[r2SCAN-D4/SMD//B3LYP-D4] aqueous reaction with reactants Cl2 and GeH2(GeH3)2 and products HCl and GeHCl(GeH3)2, undissociated solutes at 1 mol L⁻¹ in pure water, no explicit solvent molecules (remark: checked against only a few measurements): free-energy change ΔG from reactants to products at 25 °C = -262.0 kJ mol⁻¹
[DLPNO-CCSD(T)/CBS//B3LYP-D4 plus ωB97M-V/SMD solvation] aqueous reaction with reactants CH3C(O)OOH and GeH3(GeH3) and products CH3COOH and GeH2(OH)(GeH3), undissociated solutes at 1 mol L⁻¹ in pure water, no explicit solvent molecules (remark: checked against only a few measurements): free-energy change ΔG from reactants to products at 25 °C = -363.6 kJ mol⁻¹
[LC-ωPBE-D3(BJ)/SMD//B3LYP-D4] aqueous reaction with reactants HF and Zr(OH)3(NH2) and products NH3 and ZrF(OH)3, undissociated solutes at 1 mol L⁻¹ in pure water, no explicit solvent molecules (remark: checked against only a few measurements; the continuum hydrates HF too weakly): free-energy change ΔG from reactants to products at 25 °C = -122.5 kJ mol⁻¹
[ωB97M-V/SMD//B3LYP-D4] aqueous reaction with reactants Si(CH3)3(OSiF3) and H2O and products Si(OH)(CH3)3 and SiF3(OH), undissociated solutes at 1 mol L⁻¹ in pure water, no explicit solvent molecules (remark: checked against only a few measurements): free-energy change ΔG from reactants to products at 25 °C = 12.1 kJ mol⁻¹, electronic reaction energy = 30.1 kJ mol⁻¹